r2SCAN+rVV10 predicts that Ag at the coincidence interface of Cu(111) with two sheets of 2H-MoS2 (most stable site, one solute atom per 1.04 nm², matched at 19:12 surface cells, rotated by 6.6°, MoS2 strained by -0.2% and -0.2%) (remark: an idealized interface, with no sites tried inside the MoS2) has a nearest Cu neighbor distance of the Ag solute of 2.55 Å, a nearest S neighbor distance of the Ag solute of 2.76 Å, a Bader partial charge of the Ag impurity atom of -0.05 e, a magnetic moment of the Ag solute (Hirshfeld) of 0.00 μB and a Voronoi volume VV of solute Ag of 13.6 Å³.